Computed values

formula	functional	remark	result
tetragonal Ti₅Se₄ (110)/orthorhombic Ti₃B₄ (001) junction	r2SCAN+rVV10	-	interface separation energy 2.10 J/m2; shortest film–substrate distance 2.44 Å; contact potential difference Φ(film) − Φ(substrate) -0.26 eV
TiN (110) covered by Hf (0001)	r2SCAN+rVV10	this method failed its lab check	work of interfacial separation per unit area 4.22 J/m2; work of adhesion (capped at twice the metal surface energy) 4.22 J/m2; θ_c 19 °
tetragonal BaCu₂O₂ (001)/orthorhombic SrHfO₃ (010) junction	r2SCAN+rVV10	-	interface separation energy 2.53 J/m2; shortest film–substrate distance 2.00 Å; interface dipole (ID) -0.81 eV
Mo3Ga on amorphous Al2O3	r2SCAN	a learned potential made the glass	electrode work function (WF) after interface cleavage 4.195 eV; rigid work of separation 1.207 J/m2